Simulation summary

β-Si3N4 (space group P63/m), interstitial H next to interstitial O, net spin 1 μB at charge -2 and 0 μB at charge -3, in a metastable form at charge -2 | DD-r²SCAN (remark: one charge is never the lowest (negative U); the pair isn't bound at some charges; such values missed their lab check) | lattice relaxation energy in charge state -2, starting from the relaxed structure of charge state -3 1.42 eV | Huang–Rhys factor S for relaxation in charge state -2 from the geometry of charge state -3 23 | energy of the effective phonon mode at charge -2, 1D configuration coordinate for the -2/-3 transition 58 meV | lattice relaxation energy in charge state -3, starting from the relaxed structure of charge state -2 1.93 eV | Huang–Rhys factor S for relaxation in charge state -3 from the geometry of charge state -2 23 | energy of the effective phonon mode at charge -3, 1D configuration coordinate for the -2/-3 transition 81 meV
monoclinic HfO₂, Hf vacancy (V(Hf)), total magnetic moment 1 μB for q = -1 and 0 μB for q = -2, metastable configuration at q = -2 | DD-r²SCAN (remark: one charge is never the lowest (negative U); such values missed their lab check) | lattice relaxation energy in charge state -1, starting from the relaxed structure of charge state -2 1.82 eV | lattice relaxation energy in charge state -2, starting from the relaxed structure of charge state -1 2.02 eV
AlN, Ru-for-Al substitution (Ru(Al)), overall spin moment 2 μB when the defect charge is -1, 3 μB when it is -2 | HISS (remark: the spin is unsure; a lower electronic state was found; such values missed their lab check) | lattice relaxation energy in charge state -1, starting from the relaxed structure of charge state -2 1.08 eV | Huang–Rhys factor S for relaxation in charge state -1 from the geometry of charge state -2 46 | energy of the effective phonon mode at charge -1, 1D configuration coordinate for the -1/-2 transition 20 meV | lattice relaxation energy in charge state -2, starting from the relaxed structure of charge state -1 1.12 eV | Huang–Rhys factor S for relaxation in charge state -2 from the geometry of charge state -1 47 | energy of the effective phonon mode at charge -2, 1D configuration coordinate for the -1/-2 transition 20 meV
GaN, vacancy-Si pair (V(N)–Si(Ga)), overall spin moment 0 μB when the defect charge is +2, 1 μB when it is +1 | HSE (remark: the pair isn't bound at some charges; such values missed their lab check) | lattice relaxation energy in charge state +2, starting from the relaxed structure of charge state +1 0.66 eV | Huang–Rhys factor S for relaxation in charge state +2 from the geometry of charge state +1 22 | energy of the effective phonon mode at charge +2, 1D configuration coordinate for the +2/+1 transition 26 meV | lattice relaxation energy in charge state +1, starting from the relaxed structure of charge state +2 0.66 eV | Huang–Rhys factor S for relaxation in charge state +1 from the geometry of charge state +2 21 | energy of the effective phonon mode at charge +1, 1D configuration coordinate for the +2/+1 transition 27 meV